Simulation summary

r²SCAN+rVV10 predicts that the band of the symmetric Si-Cl stretch of Cl bonded to Si (mixed with the Ge-Si stretch of Si bonded to three Cl and Ge; skeletal bend at Si bonded to three Cl and Ge; one mode per cell) at the reacting site after the step SiCl2(g) + Cl* → SiCl3* (at a surface Ge atom next to Ge) on Cl-covered Si(001)-2×1 (2.4 nm² cell) (remark: the product may have lower forms) has a mean length of the bonds involved in the stretch of 2.035 Å, a Cartesian interatomic force constant along the bond of 15.3 eV/Å² and a relative contribution of the named vibration to the band of 62 %.

ωB97M-V/SMD//B3LYP-D4 with 12 explicit outer waters predicts that [TeOF5]⁻ dissolved in water (octahedral, singlet) has a sum of IAO charges on the outer-shell water molecules of -0.17 e.

PBE0-D3(BJ) predicts that gaseous WI2 has a permanent electric dipole moment of 1.11 D, an energy of the highest occupied molecular orbital of -6.03 eV, a computed energy difference between the LUMO and the HOMO of 2.33 eV, a zero-point vibrational energy of 2.6 kJ mol⁻¹, a standard molar entropy at 298 K of 355 J/(mol K) and a harmonic wavenumber of the strongest infrared band of 230 cm^-1.

HSE06 on r²SCAN geometries predicts that an O atom (bonded to 2 Ga and 2 Zn at 1.84 to 2.33 Å) in amorphous InGaZnO4 (cooled at 270 K/ps) (defect-free, quenched sample 6) (remark: such values missed their lab check; a learned potential made the glass) has a ¹⁷O quadrupole coupling constant (C_Q) of 3.09 MHz.

r²SCAN+rVV10 gives BCl3 on the unpassivated, Ti-terminated (111) surface of TiN (coverage 1.08 per nm², intact) (remark: this method missed its lab check; the slab's magnetism is unchecked; the slab's magnetism is probably much exaggerated; at best metastable, as a reacted form is lower in r2SCAN+rVV10) an adsorption energy (negative if bound) of -3.07 eV.

r²SCAN-D4//ωB97X-D3(BJ) predicts that the gas-phase DEA reaction ReBr2 + e⁻ → ReBr + Br⁻ (remark: not checked against measurements; a ground state's spin is unsure) has a thermodynamic energy threshold E_thr at 0 K of 0.83 eV.

r²SCAN gives hexagonal GaN (P63mc) in which Se substitutes for 1.39% of the N (dopant concentration 6.1×10²⁰ cm⁻³) (periodic array of neutral dopants, at the undoped r2SCAN lattice, site symmetry 3m) (remark: not checked against measurements) an average Se nearest-neighbor distance of 2.322 Å, a shortest nearest-neighbour bond length at the selenium atom of 2.317 Å, a largest distance from Se to a nearest neighbor of 2.337 Å, a displacement Δr of Se relative to the host lattice site of 0.04 Å and a mean undoped-host bond length at the substitution site of 1.948 Å.

PBEsol gives anatase TiO2 ((001) film at -3% biaxial strain, space group I41/amd, the ideal anatase cell's axes a ≤ b, single domain at 0 K and fixed strain) (remark: the same calculation in r2SCAN+rVV10 missed its lab check) an average static permittivity ⟨εs⟩ of 33.5, a static k value in the film thickness direction of 28.2, a static εr (E ∥ a) of 36.2, a static permittivity εb of 36.2 and a static permittivity εc of 28.2.